We ran r²SCAN on triclinic Cu₁₂IrNi (P1̄, triclinic) and found that its average bond length from Ir to its 12 closest atoms is 2.558 angstrom.
When the (100) face of tetragonal NaRbO (P4/nmm, tetragonal) (6.1 Å film) is calculated with BLYP+D3(BJ) (remark: doubtful: it includes the strain energy of another functional's geometry), the specific surface energy is 0.97 J/m2.
We ran HSE03 on the (110) face of tetragonal In₄Rh₅Mn (P4/mmm, tetragonal) (6.7 Å film) and found that its theoretical energy band gap is 0.00 eV.
We ran GGA-PBEsol on neutral antisite iron on the nickel sublattice in tetragonal NiPt₂Fe₉ (P4/mmm, tetragonal) (48-atom cell, from the pure elements) and found that its ΔEf is 0.28 eV.